DFT results

With DFT (r2SCAN), we obtain for Cu at the Σ11 (113)[1-10] symmetric tilt grain boundary in fcc Ir (one solute atom per 0.86 nm²) (remark: only its sign was checked against measurements) a Rice-Wang change in the work of separation per solute atom (negative if embrittling) (solute left where the cleavage finds it) of -0.53 eV and a change in the work of separation per area (solute left where the cleavage finds it) of -0.10 J/m².